Calculated properties

crystal  space group  case  functional  remark  l = 1 component of the spin population in the atom's PAW sphere [electrons]
quartz (SiO2)  No. 154  B–H defect pair (B_Si–H_i), charge -1, spin 1/2, about C1 symmetry, nucleus: O with 1 B at 1.47 Å and 1 Si at 1.58 Å, 2.35 Å from the atom with the most spin  HSE06 hybrid DFT  this charge is never the stable one  0.027
monoclinic HfO2  No. 14  Mo interstitial defect, charge -1, spin 1/2, about C1 symmetry, nucleus: O with 3 Hf at 2.12 to 2.14 Å and 1 Mo at 2.14 Å, 2.14 Å from the atom with the most spin  HSE06 hybrid DFT  -  0.015
β-Si3N4  -  Al–vacancy defect pair (Al_Si–V_N), charge -1, spin 1/2, on the N site with 3 Si at a mean 1.73 Å, about Cs symmetry, nucleus: N with 3 Si at 1.72 to 1.76 Å, 1.76 Å from the atom with the most spin, mean of 2 alike  HSE06 hybrid DFT  -  0.025
zincite (ZnO)  -  substitutional N impurity at the O site, charge 0, spin 1/2, about Cs symmetry, nucleus: O with 4 Zn at 1.98 to 1.99 Å, 3.14 Å from the atom with the most spin  HSE06 hybrid DFT  its structure isn't quite that of the measured centre  0.042
alpha-Al2O3  R-3c  In on Al's site, charge -1, spin 1/2, about C3 symmetry, nucleus: O with 4 Al at 1.85 to 1.99 Å, 3.15 Å from the atom with the most spin, mean of 3 alike  HSE06 hybrid DFT  this charge is never the stable one  0.001